DFT results

| Formula | Space group | Theory | Theoretical band gap [eV] |
|---|---|---|---|
| CdGaON | Pca21 | r²SCAN | 0.87 |